Calculated properties

At the HSE06 + spin-orbit coupling level, As2 Zr1 [Pnma] shows a Sa (undoped, 300 K) of -26 μV K⁻¹, a Sa (undoped, 600 K) of -41 μV K⁻¹, a Sa (undoped, 900 K) of -45 μV K⁻¹, a Seebeck coefficient Sb of the undoped material at room temperature of 20 μV K⁻¹, a Seebeck coefficient Sb of the undoped material at 600 K of 30 μV K⁻¹ and a Seebeck coefficient Sb of the undoped material at 900 K of 35 μV K⁻¹.
At the r2SCAN + spin-orbit coupling level, Ge1 P3 [R-3m] (remark: The undoped crystal's own electrons and holes change the coefficient by 10 μV/K or more up to 10²¹ per cm³ at 300 K, up to 10²¹ at 600 K and up to 10²¹ at 900 K, and the second set's often at heavier doping and lower temperature too. Those values hang on the overlap, and on giving electrons and holes the same relaxation time. r2SCAN can close a real gap. HSE06 gives these bands no gap) shows an intrinsic S at room temperature of 3 μV K⁻¹, an intrinsic S at 600 K of 6 μV K⁻¹ and an intrinsic S at 900 K of 9 μV K⁻¹.
At the r2SCAN + spin-orbit coupling level, O2 Sb2 Se3 Sr2 [C2/m] (remark: The undoped crystal's own electrons and holes change the coefficient by 10 μV/K or more up to 10¹⁸ per cm³ at 900 K, and the second set's often at heavier doping and lower temperature too. Those values hang on the gap, and on giving electrons and holes the same relaxation time. r2SCAN usually makes a gap too narrow. HSE06 gives these bands a gap of 1.12 eV) shows an intrinsic Seebeck coefficient along the direction of highest electrical conductivity at 600 K of -402 μV K⁻¹, an intrinsic Seebeck coefficient along the direction of highest electrical conductivity at 900 K of -223 μV K⁻¹, a zero-doping Seebeck coefficient at 600 K in the second most conductive principal direction of 350 μV K⁻¹, a zero-doping Seebeck coefficient at 900 K in the second most conductive principal direction of 246 μV K⁻¹, an intrinsic S at T = 600 K along the principal axis with the smallest σ of 596 μV K⁻¹ and an intrinsic S at T = 900 K along the principal axis with the smallest σ of 429 μV K⁻¹.
According to r2SCAN + spin-orbit coupling, Bi2 S8 Sn5 [P-3m1] (remark: The undoped crystal's own electrons and holes change the coefficient by 10 μV/K or more up to 10²⁰ per cm³ at 300 K, up to 10²⁰ at 600 K and up to 10²⁰ at 900 K, and the second set's often at heavier doping and lower temperature too. Those values hang on the overlap, and on giving electrons and holes the same relaxation time. r2SCAN can close a real gap. HSE06 gives these bands no gap) has an intrinsic S at room temperature of 12 μV K⁻¹, an intrinsic S at 600 K of 37 μV K⁻¹ and an intrinsic S at 900 K of 46 μV K⁻¹.
According to HSE06 + spin-orbit coupling, Cu2 Se3 Si1 [Cmc2_1] has a Sa (undoped, 900 K) of -465 μV K⁻¹, a Seebeck coefficient Sb of the undoped material at 900 K of -213 μV K⁻¹ and an intrinsic c-axis thermopower at 900 K of -404 μV K⁻¹.
At the HSE06 + spin-orbit coupling level, stannite Cu2HgGeS4 [I-42m] shows a Sa (undoped, 600 K) of -595 μV K⁻¹, a Sa (undoped, 900 K) of -379 μV K⁻¹, an intrinsic c-axis thermopower at 600 K of -575 μV K⁻¹ and an intrinsic c-axis thermopower at 900 K of -371 μV K⁻¹.
According to HSE06 + spin-orbit coupling, Bi1 Si1 Te3 [R-3] has an intrinsic S at room temperature of -326 μV K⁻¹, an intrinsic S at 600 K of -176 μV K⁻¹ and an intrinsic S at 900 K of -92 μV K⁻¹.
At the r2SCAN + spin-orbit coupling level, Bi2 Hf1 Mg1 Ni2 [I-42d] (remark: The undoped crystal's own electrons and holes change the coefficient by 10 μV/K or more up to 10¹⁸ per cm³ at 300 K, up to 10¹⁹ at 600 K and up to 10²⁰ at 900 K, and the second set's often at heavier doping and lower temperature too. Those values hang on the gap, and on giving electrons and holes the same relaxation time. HSE06 gives these bands a gap of 0.26 eV) shows an intrinsic S at room temperature of 108 μV K⁻¹, an intrinsic S at 600 K of 33 μV K⁻¹ and an intrinsic S at 900 K of 22 μV K⁻¹.
At the HSE06 + spin-orbit coupling level, As4 Cd1 Mg1 Sn2 [I-4] shows a Sa (undoped, 600 K) of -504 μV K⁻¹, a Sa (undoped, 900 K) of -326 μV K⁻¹, an intrinsic c-axis thermopower at 600 K of -487 μV K⁻¹ and an intrinsic c-axis thermopower at 900 K of -312 μV K⁻¹.
According to HSE06 + spin-orbit coupling, As1 Au1 S1 [Pca2_1] has a Sa (undoped, 600 K) of 405 μV K⁻¹, a Sa (undoped, 900 K) of 363 μV K⁻¹, a Seebeck coefficient Sb of the undoped material at 600 K of -422 μV K⁻¹, a Seebeck coefficient Sb of the undoped material at 900 K of -349 μV K⁻¹, an intrinsic c-axis thermopower at 600 K of -305 μV K⁻¹ and an intrinsic c-axis thermopower at 900 K of -201 μV K⁻¹.
According to r2SCAN + spin-orbit coupling, Ge2 Sr1 [P-3m1] (remark: The undoped crystal's own electrons and holes change the coefficient by 10 μV/K or more up to 10²⁰ per cm³ at 300 K, up to 10²⁰ at 600 K and up to 10²⁰ at 900 K, and the second set's often at heavier doping and lower temperature too. Those values, of which some even have their sign reversed, hang on the overlap, and on giving electrons and holes the same relaxation time. r2SCAN can close a real gap. HSE06 gives these bands no gap) has a Sa (undoped, 300 K) of -23 μV K⁻¹, a Sa (undoped, 600 K) of -39 μV K⁻¹, a Sa (undoped, 900 K) of -52 μV K⁻¹, an intrinsic c-axis thermopower at room temperature of 7 μV K⁻¹, an intrinsic c-axis thermopower at 600 K of 14 μV K⁻¹ and an intrinsic c-axis thermopower at 900 K of 21 μV K⁻¹.
According to r2SCAN + spin-orbit coupling, zinc-blende HgSe [F-43m] (remark: The undoped crystal's own electrons and holes change the coefficient by 10 μV/K or more up to 10¹⁹ per cm³ at 300 K, up to 10²⁰ at 600 K and up to 10²⁰ at 900 K, and the second set's often at heavier doping and lower temperature too. Those values, of which some even have their sign reversed, hang on the overlap, and on giving electrons and holes the same relaxation time. r2SCAN can close a real gap. HSE06 gives these bands no gap) has an intrinsic S at room temperature of -51 μV K⁻¹, an intrinsic S at 600 K of -44 μV K⁻¹ and an intrinsic S at 900 K of -34 μV K⁻¹.